amorphous SiO2 with 1.4 free OH per nm², etch step (*O)3Si(OH) + HCl(g) → (*O)3SiCl + H2O(g) (HCl replacing OH), at the Si that starts bonded to O at 1.62, O at 1.64, O at 1.64 and O at 1.66 Å, whose 1.62 Å bond breaks, 1.45 nm² cell by HSE06-D3(BJ)//r2SCAN+rVV10 with a ωB97M-V cluster correction (remark: not checked against measurements; one patch of a glass that a learned potential made; one site of one small amorphous model; the surface is metastable, as it has a lower form) → adsorption energy of the pre-reaction complex (negative if exothermic) -0.42 eV